Simulation summary

According to r2SCAN meta-GGA, LaCuOS (space group P4/nmm) has a formation enthalpy of -2.28 eV/atom.